{"compound": "BiSbSe2Te", "system": "two-dimensional crystal, 2L, θ = 180°, Se atop Te", "method": "PBE+D3", "electron affinity [eV]": 4.65}
{"compound": "orthorhombic Hf2PtAl", "space_group": "Pmmm", "method": "r2SCAN", "near-Fermi-level density of states (DOS, window half-width ≈ 0.4 eV) [states/eV per atom]": 0.750}